DFT results

Q: What does r2SCAN meta-GGA give for ScNi intermetallic (space group Pm-3m)?
A: The ratio of the second-largest to the largest principal plasma energy is 1, the solar absorptance of a flat surface is 41 %, the visible light transmittance of a film 10 nm thick is 50 %, the −ε1/ε2 at 250 nm is 0.33, the R(250 nm) is 52 % and the difference in reflectivity between polarization directions at a wavelength of 250 nm is 0 points.